crystal  space group  method  result
orthorhombic I2KLi  Cmcm  r2SCAN+rVV10  quadrupole coupling size (Li) 0.035 MHz; highest NQR line (Li) 0.020 MHz
ScMgInGa  Pmmm  r²SCAN  quadrupole coupling size (Mg) 3.10 MHz; highest NQR line (Mg) 0.880 MHz; field gradient Vzz (In) -11.4 ×10²¹ V/m²; field gradient's asymmetry (In) 0.87; quadrupole coupling size (In) 213 MHz; highest NQR line (In) 33.3 MHz
Hf4Ni2S  C2/m  r²SCAN  quadrupole coupling size (S) 2.30 MHz; highest NQR line (S) 1.26 MHz
K2Cu2NpS4  C2/m  r²SCAN  quadrupole coupling size (Cu) 7.55 MHz; highest NQR line (Cu) 4.10 MHz
HfZr2Pd2  P4/mbm  r²SCAN  quadrupole coupling size (Zr) 7.21 MHz; highest NQR line (Zr) 2.14 MHz; field gradient Vzz (Pd) 13.6 ×10²¹ V/m²; field gradient's asymmetry (Pd) 0.06; quadrupole coupling size (Pd) 217 MHz; highest NQR line (Pd) 65.0 MHz
orthorhombic BiLaMn2O6  Pmc21  r2SCAN+U  quadrupole coupling size (Bi) 121 MHz; highest NQR line (Bi) 20.1 MHz; field gradient Vzz (Mn) -1.10 ×10²¹ V/m²; field gradient's asymmetry (Mn) 0.27; quadrupole coupling size (Mn) 8.81 MHz; highest NQR line (Mn) 2.61 MHz
TiPt6In  P4/mmm  r²SCAN  quadrupole coupling size (In) 52.3 MHz; highest NQR line (In) 8.71 MHz
monoclinic CaCl6Tc  C2/m  r2SCAN+rVV10  quadrupole coupling size (Tc) 4.31 MHz; highest NQR line (Tc) 0.717 MHz
tetragonal Cu2EuNbO8Sr2  I4/mcm  r2SCAN+U  quadrupole coupling size (Cu) 64.0 MHz; highest NQR line (Cu) 32.0 MHz; field gradient Vzz (Nb) -10.4 ×10²¹ V/m²; field gradient's asymmetry (Nb) 0.00; quadrupole coupling size (Nb) 80.3 MHz; highest NQR line (Nb) 13.4 MHz
tetragonal InNTiZr2  P4/mmm  r²SCAN  quadrupole coupling size (Ti) 57.5 MHz; highest NQR line (Ti) 12.3 MHz; field gradient Vzz (In) -2.63 ×10²¹ V/m²; field gradient's asymmetry (In) 0.00; quadrupole coupling size (In) 49.1 MHz; highest NQR line (In) 8.18 MHz
hexagonal Br3Hf2I3  P-62m  r2SCAN+rVV10  quadrupole coupling size (I) 261 MHz; highest NQR line (I) 70.2 MHz; field gradient Vzz (Br) -13.9 ×10²¹ V/m²; field gradient's asymmetry (Br) 0.47; quadrupole coupling size (Br) 104 MHz; highest NQR line (Br) 53.6 MHz
LiUCl4  I41/a  r2SCAN+U  quadrupole coupling size (Cl) 10.6 MHz; highest NQR line (Cl) 5.36 MHz
rhombohedral NiO8S2Sr  R-3  r2SCAN+U  quadrupole coupling size (Ni) 2.20 MHz; highest NQR line (Ni) 1.10 MHz; field gradient Vzz (S) -0.25 ×10²¹ V/m²; field gradient's asymmetry (S) 0.00; quadrupole coupling size (S) 0.419 MHz; highest NQR line (S) 0.209 MHz
tetragonal Al5PdTi  P4/mmm  r²SCAN  quadrupole coupling size (Pd) 37.6 MHz; highest NQR line (Pd) 11.3 MHz
tetragonal AlNbV2  P4/mmm  r²SCAN  quadrupole coupling size (V) 3.50 MHz; highest NQR line (V) 0.722 MHz; field gradient Vzz (Al) 1.54 ×10²¹ V/m²; field gradient's asymmetry (Al) 0.00; quadrupole coupling size (Al) 5.45 MHz; highest NQR line (Al) 1.64 MHz
rhombohedral DyLiS2  R-3m  r²SCAN  quadrupole coupling size (S) 0.471 MHz; highest NQR line (S) 0.236 MHz